Computed values

r²SCAN predicts that LaGaSe2 [P21] (+2% biaxial strain in the (001) plane) has a mean atomic volume of 26 A^3/atom.